DFT results

r2SCAN (VASP) predicts that Hf on Si's site at the double Shockley stacking fault (6,2) on (0001) in SiC (P63mc) (4H polytype, Zhdanov numbers counted towards the Si face, charge 0) has a Q_Bader(Hf), site nearest the fault plane of 2.0 e, a minimum Hf–C separation for the site nearest the fault plane of 2.087 angstrom, an off-center displacement of Hf at the site closest to the fault plane of 0.01 angstrom, a QTAIM charge of Hf at a site remote from the fault of 2.0 e, a d_min(Hf–C) far from the fault of 2.092 angstrom and an off-center displacement of Hf far from the fault of 0.06 angstrom. r2SCAN predicts that interstitial Cu in monoclinic HfO2 (P21/c) (charge +1, atom: Hf with 7 O at 2.09 to 2.22 Å and 1 Cu at 2.67 Å, 2.7 Å from the defect) has a ground-state Bader charge of Hf of 2.62 e and a shift in the QTAIM atomic charge of Hf from its value in the defect-free crystal of -0.04 e. r2SCAN (VASP) gives Hf on Ru's site at the intrinsic stacking fault on (111) in Ru (Fm-3m) a Q_Bader(Hf), site nearest the fault plane of 1.6 e, a minimum Hf–Ru separation for the site nearest the fault plane of 2.705 angstrom, an off-center displacement of Hf at the site closest to the fault plane of 0.05 angstrom, a QTAIM charge of Hf at a site remote from the fault of 1.6 e, a d_min(Hf–Ru) far from the fault of 2.748 angstrom and an off-center displacement of Hf far from the fault of 0.00 angstrom. r2SCAN predicts that hafnium replacing platinum at the intrinsic stacking fault on the (111) plane in cubic Pt (Fm-3m, No. 225) has a Q_Bader(Hf), site nearest the fault plane of 2.00 e, a nearest-neighbour distance of Hf at the site closest to the fault plane of 2.781 angstrom, a QTAIM charge of Hf at a site remote from the fault of 2.00 e, a dNN(Hf) far from the fault of 2.775 angstrom and a defect relaxation volume away from the fault, in the bulk-like region of 3.5 Å3.